First-principles data

Compound & Space group & Functional & Result & expt. \\
\hline
Ba$_{2}$B$_{2}$O$_{5}$ (barium pyroborate) & No. 14 & r2SCAN shifted to the HSE06 gap & RI at 589 nm (vibration direction 33° from a) 1.65; n(589 nm) at 31° from c 1.70; refractive index n$_{b}$ at 589 nm 1.71 & - \\
Cs3Pb2PaO6 & P-3m1 & r2SCAN shifted to the HSE06 gap & ordinary-ray index of refraction at a wavelength of 589 nm 2.13; refractive index for 589 nm light polarised parallel to the c-axis 2.07 & - \\
C11H11CaNO7 & P-1 & r2SCAN+rVV10 shifted to the HSE06 gap & refractive index at 589 nm for light polarized at 56° to b 1.59; refractive index at 589 nm for light polarized at 34° to b 1.85; RI at 589 nm (vibration direction 22° from a) 1.92 & - \\
LiGaF4 & Cmmm & r2SCAN shifted to the HSE06 gap & refractive index along the a axis at 589 nm 1.45; refractive index n$_{b}$ at 589 nm 1.43; refractive index for 589 nm light polarised parallel to the c-axis 1.46 & - \\
Zn$_{4}$As$_{2}$Se & No. 63 & r2SCAN shifted to the HSE06 gap & refractive index along the a axis at 589 nm 3.78; refractive index n$_{b}$ at 589 nm 4.23; refractive index for 589 nm light polarised parallel to the c-axis 4.18 & - \\
Rb3ScO3 & C2/m & r2SCAN shifted to the HSE06 gap & n(589 nm) at 33° from c 1.70; refractive index n$_{b}$ at 589 nm 1.74; RI at 589 nm (vibration direction 44° from a) 1.76 & - \\
CrFeMgO$_{4}$ & No. 74 & r2SCAN+U shifted to the HSE06 gap & refractive index along the a axis at 589 nm 2.10; refractive index n$_{b}$ at 589 nm 2.08; refractive index for 589 nm light polarised parallel to the c-axis 2.11 & - \\
Dy$_{2}$TbK$_{3}$O$_{6}$ & No. 12 & r2SCAN shifted to the HSE06 gap & refractive index at 589 nm normal to the ab plane 1.78; refractive index along the a axis at 589 nm 1.86; refractive index n$_{b}$ at 589 nm 1.86 & - \\
AgSeS$_{2}$O$_{8}$ & No. 12 & r2SCAN+rVV10 shifted to the HSE06 gap & RI at 589 nm (vibration direction 45° from a) 1.94; refractive index at 589 nm for light polarized at 5° to b 2.22; n(589 nm) at 34° from c 2.48 & - \\
WZn$_{2}$CuO$_{6}$ & No. 14 & r2SCAN shifted to the HSE06 gap & n(589 nm) at 42° from c 2.26; refractive index n$_{b}$ at 589 nm 2.42; RI at 589 nm (vibration direction 11° from a) 2.49 & - \\
ScSmGe$_{2}$O$_{7}$ & No. 5 & r2SCAN shifted to the HSE06 gap & n(589 nm) at 11° from c 1.81; refractive index n$_{b}$ at 589 nm 1.85; RI at 589 nm (vibration direction 21° from a) 1.87 & - \\
Na3V(BO3)(PO4) & P21/m & r2SCAN+U shifted to the HSE06 gap & RI at 589 nm (vibration direction 28° from a) 1.62; refractive index n$_{b}$ at 589 nm 1.62; n(589 nm) at 27° from c 1.71 & - \\
C$_{13}$H$_{14}$BrNO & No. 2 & r2SCAN+rVV10 shifted to the HSE06 gap & refractive index n for 589 nm light polarised nearly perpendicular to (010) 1.59; RI at 589 nm (vibration direction 31° from a) 1.83; n(589 nm) at 21° from c 2.15 & - \\
K3Tl3CdF8 & R-3m & r2SCAN shifted to the HSE06 gap & ordinary-ray index of refraction at a wavelength of 589 nm 1.71; refractive index for 589 nm light polarised parallel to the c-axis 1.68 & - \\
C$_{15}$H$_{10}$ClNO$_{4}$S & No. 2 & r2SCAN+rVV10 shifted to the HSE06 gap & RI at 589 nm (vibration direction 38° from a) 1.59; n(589 nm) at 4° from c 1.96; refractive index at 589 nm for light polarized at 39° to b 2.40 & - \\
C3H10N10O & P-1 & r2SCAN+rVV10 shifted to the HSE06 gap & RI at 589 nm (vibration direction 24° from a) 1.49; refractive index at 589 nm for light polarized at 4° to b 1.74; n(589 nm) at 26° from c 1.98 & - \\
AgLi$_{2}$NaS$_{2}$ & No. 72 & r2SCAN shifted to the HSE06 gap & refractive index along the a axis at 589 nm 2.18; refractive index n$_{b}$ at 589 nm 2.23; refractive index for 589 nm light polarised parallel to the c-axis 2.18 & - \\
FeMnRb$_{2}$H$_{6}$ & No. 164 & r2SCAN shifted to the HSE06 gap & ordinary-ray index of refraction at a wavelength of 589 nm 1.78; refractive index for 589 nm light polarised parallel to the c-axis 2.33 & - \\
C$_{5}$H$_{5}$Cl$_{2}$Ru & No. 15 & r2SCAN+rVV10 shifted to the HSE06 gap & RI at 589 nm (vibration direction 35° from a) 1.91; refractive index n$_{b}$ at 589 nm 2.15; n(589 nm) at 44° from c 2.46 & - \\
Ta$_{2}$Co$_{2}$LaSr$_{3}$O$_{12}$ & No. 6 & r2SCAN+U shifted to the HSE06 gap & refractive index n$_{b}$ at 589 nm 2.17; principal refractive index at 589 nm (axis close to the bc-plane normal) 2.19; n(589 nm) at 5° from c 2.42 & - \\
O₈P₂PbTi & C2/c & r2SCAN shifted to the HSE06 gap & refractive index n$_{b}$ at 589 nm 1.91; n(589 nm) at 55° from c 1.92; RI at 589 nm (vibration direction 29° from a) 1.99 & - \\
ordered Cs$_{1.5}$Na$_{0.5}$CO$_{3}$ & No. 164 & r2SCAN shifted to the HSE06 gap & ordinary-ray index of refraction at a wavelength of 589 nm 1.66; refractive index for 589 nm light polarised parallel to the c-axis 1.55 & - \\
Zn2CoO4 & P4122 & r2SCAN+U shifted to the HSE06 gap & ordinary-ray index of refraction at a wavelength of 589 nm 2.93; refractive index for 589 nm light polarised parallel to the c-axis 2.72 & - \\
y-yttrium disilicate & - & r2SCAN shifted to the HSE06 gap & RI at 589 nm (vibration direction 22° from a) 1.72; refractive index n$_{b}$ at 589 nm 1.74; n(589 nm) at 39° from c 1.74 & Y2Si2O7 (phase not stated): refractive index = 1.738 (at 589 nm, middle principal value) \\
NiNa$_{2}$SeS & No. 36 & r2SCAN shifted to the HSE06 gap & refractive index along the a axis at 589 nm 2.97; refractive index n$_{b}$ at 589 nm 2.28; refractive index for 589 nm light polarised parallel to the c-axis 2.45 & - \\
ordered Hg$_{0.5}$Zn$_{0.5}$S$_{2}$C$_{2}$N$_{2}$ & No. 82 & r2SCAN shifted to the HSE06 gap & ordinary-ray index of refraction at a wavelength of 589 nm 2.09; refractive index for 589 nm light polarised parallel to the c-axis 1.88 & - \\
O'3-sodium nickel oxide & - & r2SCAN+U shifted to the HSE06 gap & n(589 nm) at 14° from c 2.07; RI at 589 nm (vibration direction 35° from a) 2.43; refractive index n$_{b}$ at 589 nm 2.70 & - \\
C2H5ClN6PbS & P21/c & r2SCAN shifted to the HSE06 gap with spin–orbit coupling & refractive index for 589 nm light polarised parallel to the c-axis 2.00; refractive index along a* (λ = 589 nm) 2.07; refractive index n$_{b}$ at 589 nm 2.09 & - \\
FrBrF$_{2}$ & No. 166 & r2SCAN shifted to the HSE06 gap & ordinary-ray index of refraction at a wavelength of 589 nm 1.45; refractive index for 589 nm light polarised parallel to the c-axis 1.73 & - \\
C15H21N2P & P-1 & r2SCAN+rVV10 shifted to the HSE06 gap & refractive index at 589 nm for light polarized at 34° to b 1.72; RI at 589 nm (vibration direction 42° from a) 1.75; n(589 nm) at 50° from c 1.88 & - \\
AlCo$_{2}$Ba$_{2}$F$_{11}$ & No. 145 & r2SCAN+U shifted to the HSE06 gap & ordinary-ray index of refraction at a wavelength of 589 nm 1.53; refractive index for 589 nm light polarised parallel to the c-axis 1.52 & - \\
LiNa$_{2}$As & No. 194 & r2SCAN shifted to the HSE06 gap & ordinary-ray index of refraction at a wavelength of 589 nm 2.89; refractive index for 589 nm light polarised parallel to the c-axis 3.31 & - \\